DFT results

Q: What does HSE06 ΔSCF on r²SCAN+rVV10 geometries give for a surface O atom (bonded to 3 Zr, and to Ti of the adsorbate; 0.4 Å below the adsorbate-free surface's top heavy atom) beside intact adsorbed Ti(NMe2)4 on clean m-ZrO₂(1̄11) (coverage = 0.75/nm2) (remark: its lab check passed, but had no case like this)?
A: The O 1s core-level binding energy (CLBE, from the surface's pre-adsorption vacuum level, aligned to one measured peak) is 534.92 eV and the O 1s binding energy shift relative to the substrate peak is -0.26 eV.

Q: What does HSE06 ΔSCF on r²SCAN+rVV10 geometries give for an O atom (bonded to S, and to Hf of the surface) of intact adsorbed SO2 on amorphous HfO₂ with 6.7 OH groups/nm² (coverage = 0.84/nm2) (remark: its lab check passed, but had no case like this; one small patch, and a learned potential made the glass)?
A: The O 1s core-level binding energy (CLBE, from the surface's pre-adsorption vacuum level, aligned to one measured peak) is 535.65 eV and the O 1s binding energy shift relative to the substrate peak is 1.30 eV.

Task: estimate the r²SCAN ΔSCF on r²SCAN+rVV10 geometries result for an O atom (in C4H10AlO4; bonded to O and C) of the adsorbed product of the step O-AlMe(OiPr)* + O3 → O-AlMe(OCMe2-OOOH)* (earlier: AlMe2(OiPr) monomer binds at O-H and loses Me as CH4) on hydroxylated α-Al₂O₃(0001) surface with 15.3 bridging OH groups per nm² (coverage = 0.73/nm2) (remark: its lab check passed, but had no case like this; the product may have lower forms; less sure, as electrons probably drifted into a level that the hole pulls down).
Answer: O 1s core-level binding energy (CLBE, from the surface's pre-adsorption vacuum level, aligned to one measured peak) 537.47 eV, O 1s binding energy shift relative to the substrate peak 3.23 eV and O 1s final-state shift vs. the substrate line 0.23 eV

Q: What does HSE06 ΔSCF on r²SCAN+rVV10 geometries give for a surface O atom (bonded to 2 Ti, and to Si of the adsorbate; 0.1 Å above the adsorbate-free surface's top heavy atom) beside reacted SiF4 (split into F3Si (on O and Ti) and F (on Ti)) on clean anatase TiO₂(101) (coverage = 0.86/nm2) (remark: its lab check passed, but had no case like this; other products may be lower)?
A: The O 1s core-level binding energy (CLBE, from the surface's pre-adsorption vacuum level, aligned to one measured peak) is 537.17 eV and the O 1s binding energy shift relative to the substrate peak is 1.52 eV.

Task: estimate the HSE06 ΔSCF on r²SCAN+rVV10 geometries result for a surface O atom (bonded to H and Si, and to Al of the adsorbate; 0.1 Å above the adsorbate-free surface's top heavy atom) beside intact adsorbed Al(NEt2)3 on (101) surface of α-cristobalite SiO₂ with a single-silanol density of 4.9 nm⁻² (coverage = 0.61/nm2) (remark: its lab check passed, but had no case like this; at best metastable, as a reacted form is lower).
Answer: O 1s core-level binding energy (CLBE, from the surface's pre-adsorption vacuum level, aligned to one measured peak) 539.56 eV and O 1s binding energy shift relative to the substrate peak 1.61 eV

Task: estimate the PBEsol ΔSCF on r²SCAN+rVV10 geometries result for an O atom (in C2H6GaO; bonded to C and Ga, and to Ga of the surface; accepting an H bond from O) of the adsorbed product of the step O-GaMe2* + N2O → O-GaMe(OMe)* + N2 (earlier: GaMe3 binds at O-H and loses Me as CH4) on hydroxyl-covered β-Ga₂O₃(010) slab with 5.8 terminal and 5.8 bridging OH per nm² of surface (coverage = 0.73/nm2) (remark: its lab check passed, but had no case like this; the product may have lower forms).
Answer: O 1s core-level binding energy (CLBE, from the surface's pre-adsorption vacuum level, aligned to one measured peak) 537.16 eV and O 1s binding energy shift relative to the substrate peak 1.38 eV

Q: What does HSE06 ΔSCF on r²SCAN+rVV10 geometries give for an O atom (in C4H10AlO; bonded to C and Al; accepting an H bond from O) of the adsorbed product of the step O-H* + AlMe2(OiPr) → O-AlMe(OiPr)* + CH4 on hydroxylated wurtzite ZnO(10-10), with 3.0 terminal OH, 3.0 bridging OH and 3.0 H2O per nm² (coverage 0.75 per nm²) (remark: its lab check passed, but had no case like this; the product may have lower forms)?
A: The O 1s core-level binding energy (CLBE, from the surface's pre-adsorption vacuum level, aligned to one measured peak) is 535.83 eV and the O 1s binding energy shift relative to the substrate peak is 0.88 eV.